Computed values

crystal  space group  system  theory  remark  result
bare Al(100) following oxygen adsorption, 3.1 × 10¹⁴ cm⁻² O added  -  reaction O(g) → O(surface), 1.27 nm² supercell  RPBE//r2SCAN+rVV10  r2SCAN+rVV10 missed its lab check; a rebuilt layer, which a real surface needn't reach  mean reaction energy (from zero up to this coverage) -6.94 eV
gas-phase reaction e + AlH2Br → AlH2 + Br⁺ + 2e  -  -  ωB97M-V//ωB97X-D3(BJ)  not checked against measurements  thermochemical threshold energy at 0 K 16.14 eV
GeO2 on Ge(111)  -  model's only Ge atom bonded to three O and one H in the amorphous GeO2 in a stack  PBEsol on HSE06 geometries  atoms' shifts narrowly missed their lab check; one small model of the interface; includes this model's interface dipole  initial-state Ge 2p binding-energy shift (relative to the mean line inside the Ge) -0.09 eV
the gas-phase dissociative electron attachment e⁻ + ZnEt(NHMe) → Zn(NHMe) + C2H5⁻  -  -  PBE0-D3(BJ)//ωB97X-D3(BJ)  not checked against measurements  thermochemical threshold energy at 0 K 3.23 eV
loss of neutral C2H4 from WOCl4(C2H4)⁻ to form WOCl4⁻ in the gas phase  -  -  ωB97M-V//ωB97X-D3(BJ)  not checked against measurements  dissociation energy at 0 K 0.18 eV
amorphous InGaZnO4 (cooled at 270 K/ps)  -  In atom (neighbours O at 2.11, 2.12, 2.12, 2.17 and 2.21 Å; nearest metal Zn at 3.13 Å; 4.8 Å from the defect) at an O vacancy (charge +1; the missing O was bonded to 1 In, 1 Ga and 2 Zn; nearest metals Ga at 1.9 Å, In at 2.2 Å, Zn at 2.4 Å, Zn at 2.6 Å and Ga at 3.4 Å)  HSE06 on r2SCAN geometries  not checked against measurements; a learned potential made the glass; this method's Ga and In couplings were 30 to 70% too small in two measured radicals; the isotropic part lacks core polarization; this form is never the stable one in HSE06  isotropic ¹¹⁵In hyperfine coupling 42.0 MHz; principal ¹¹⁵In hyperfine value (smallest in size) 40.1 MHz; principal ¹¹⁵In hyperfine value (middle in size) 40.2 MHz; principal ¹¹⁵In hyperfine value (largest in size) 45.6 MHz
Cu  Fm-3m, no. 225  pair of B atoms occupying interstitial sites, periodic simulation cell of 108 sites  r²SCAN  not checked against measurements; the lone B has another site of nearly the same energy; the interaction reaches far, so further shells and periodic images may matter; only an order of magnitude, with no vibrational entropy  log10 of the equilibrium pairing constant (the pairs' concentration over the product of the lone atoms', all per host atom, in dilute solution at 100 °C) 5.7; log10 of the equilibrium pairing constant (the pairs' concentration over the product of the lone atoms', all per host atom, in dilute solution at 400 °C) 3.5
Si3Ge in the P-4m2 structure with 2.08% substitution of Si by P (dopant density 7.5×10²⁰ cm⁻³)  -  ordered alloy, periodic array of neutral dopants, site beside 4 Si, at the undoped r2SCAN lattice, site symmetry -42m, no spin-orbit coupling  LAK on r2SCAN geometries  the same calculation in HSE06 missed its lab check; another form is close in energy, and other methods may prefer it; the sampled k-points may miss some valleys  Fermi level above the valence band edge 1.273 eV; optical effective mass of the electrons 0.470 m_e; unscreened plasma energy 1.49 eV